{"compound": "adsorbate-free GaN(112̄0)", "system": "reaction Mg(C5H5)2(g) → MgC5H5* + C5H5* (dissociative adsorption; MgC5H5 goes to the Ga atom and C5H5 to the N atom) at two bonded surface atoms (bare Ga and bare N), surface supercell of 1.14 nm²", "method": "RPBE//r2SCAN+rVV10", "remark": "not checked against measurements; one fragment hasn't reached its own site", "reaction energy relative to the separated reactants [eV]": 0.50}
{"compound": "reaction MoHCp(CO)* → MoH(CO)* + (Cp)* on Mo(110)", "method": "optB88-vdW//rev-vdW-DF2", "remark": "this method puts whole depositions too far uphill", "ΔrE for separately adsorbed species [eV]": 0.38}